At the r2SCAN+U level, CaLaFeSnO6 in P21 shows a maximum longitudinal piezoelectric constant e33 of 0.75 C/m2, a maximum longitudinal piezoelectric strain coefficient of 3.4 pC/N, a maximum shear piezoelectric coefficient of 6.6 pC/N, a hydrostatic piezoelectric charge coefficient of 2.1 pC/N, a minimum principal piezoelectric strain coefficient for a field along the polar axis of -0.5 pC/N and a highest e31,f of a substrate-clamped film of 0.49 C/m2.